a collision-limit estimate on ωB97M(2)//PBE0-D3(BJ) gives the gas-phase reaction TiCl3(NCO) → TiCl3 + NCO (remark: not checked against measurements) a log10 of the upper-bound first-order rate constant (s⁻¹) in the high-pressure limit at 200 °C of -24.9, a log10 of the upper-bound first-order rate constant (s⁻¹) in the high-pressure limit at 300 °C of -17.3 and a log10 of the upper-bound first-order rate constant (s⁻¹) in the high-pressure limit at 400 °C of -12.0.